Task: estimate the SevenNet-l3i5 (machine-learned potential) result for substitutional C on the P site in tetragonal Ni5PZn [P4/mmm] (1-in-4 replacement).
Answer: substitutional energy 2.67 eV

Task: estimate the r2SCAN result for the (11-20) surface of ScInAl [P-6m2] (7.0 Å film).
Answer: work function φ 4.25 eV

Task: estimate the HSE06 result for orthorhombic CoNiSi [Pnma].
Answer: average DOS within approximately ±0.4 eV of the Fermi level 0.533 states/eV per atom

Task: estimate the PBEsol result for monoclinic Co3FePt (010) [P2_1/m] (5.4 Å thick film).
Answer: magnetic moment 1.75 μ_B/atom

Q: What does PET-OMat-S (machine-learned potential) give for monoclinic BiS5Sc3Se [P2_1/m]?
A: The compression modulus is 67 GPa.

Task: estimate the r2SCAN result for substitutional Pb on the In site in tetragonal HfInPd2 [P4/mmm] (+1.6% biaxial strain in the (001) plane (indexed on the ordered cell), 1 in 8).
Answer: average DOS within approximately ±0.4 eV of the Fermi level 0.453 states/eV per atom

Task: estimate the r2SCAN result for hexagonal PdYZn (10-10) [P-62m] (12.5 Å thick film).
Answer: average distance from each atom to its closest neighbor 2.730 Å, slab thickness between the outermost nuclei 10.94 Å and shortest interatomic contact 2.638 Å

Task: estimate the rev-vdW-DF2 result for substitutional Hf on the Zr site in monoclinic zirconium trialuminide [C2/m] (1-in-8 replacement) (remark: doubtful: it includes the strain energy of another functional's geometry).
Answer: substitutional energy 0.26 eV

Q: What does r2SCAN give for monoclinic Ag4Al3Cu (110) [P2/m] (12.3 Å thick film)?
A: The work function φ is 4.55 eV.

Q: What does HISS+SOC give for tetragonal sodium tetraiodoaluminate (100) [I-4] (14.3 Å thick film)?
A: The E_vac − E_VBM is 7.37 eV.

Task: estimate the PBEsol result for monoclinic Mn2Ni6Pt [C2/m].
Answer: ΔEf -0.08 eV per atom

Q: What does r2SCAN give for a neutral Bi vacancy (site 1 of 2) in tetragonal Bi2CsMg2Rb [P4mm] (24 atoms per supercell)?
A: The maximum spin magnetic moment on a single atom is 0.072 Bohr magnetons.